manganese gallium oxide (MnGa$_2$O$_4$) in No. 12 | PBEsol (remark: not the ground state; doubtful: the gap is so narrow that the bands may be inverted) | mean electron effective mass 0.31 m_e
BSi2As in I-42d, (110) surface, 7.2 Å film | HSE06 | calculated band gap 0.00 eV
ordered BeHg$_{0.5}$Zn$_{1.5}$S$_3$ in No. 5 | HSE06 | calculated band gap 3.14 eV
ordered W$_{0.6}$Mo$_{0.4}$SSe in No. 8, nanosheet, number of layers: 1 | r2SCAN+D3(BJ)-ATM | hole mass (harmonic mean over directions) 0.477 m_e
BaO$_{12}$W$_4$ in No. 229, neutral oxygen self-interstitial, 34-atom supercell | HSE06 | density of states within about 0.4 eV of the Fermi level 0.275 states/eV per atom
Cr$_2$MnTi in No. 216, neutral titanium vacancy, 32-atom supercell | PBEsol (remark: doubtful) | net spin moment of the cell 1.61 μB
S$_2$Se$_2$V$_5$ in No. 12, (001) face, slab thickness = 19.3 Å | PBEsol | work function 3.67 eV
ordered Cd$_{0.75}$Zn$_{0.25}$S$_{0.25}$Se$_{0.75}$ in No. 38, zinc-site copper, sublattice concentration 1/4 | r2SCAN | substitution energy 1.87 eV